DFT results

B4 AlN with 8.33% As occupancy of the anion site (no external stress, supercell composition Al48N44As4, one polar domain) was studied in PBEsol (remark: the same calculation in r2SCAN+rVV10 missed its lab check), where its 33 component of the piezoelectric strain tensor d equals 5.4 pm/V, its 31 component of the piezoelectric strain tensor d equals -2.1 pm/V, its 15 component of the piezoelectric strain tensor d equals -3.3 pm/V and its effective d33,f of a film clamped by its substrate, along c equals 4.25 pm/V.
Within r²SCAN-D4/SMD//B3LYP-D4 with 12 explicit outer waters, the aqueous equilibrium [Au(H2O)4]³⁺ + C3H3N2⁻ ⇌ [Au(C3H4N2)(OH)(H2O)2]²⁺ + H2O (ligand, in any protonation state: imidazole) (remark: the same calculation in ωB97M-V/SMD missed its lab check; the method's mean absolute error on like measurements is 1.9 log units) is found to have a log10 of the complex formation constant at 25 °C of 29.1.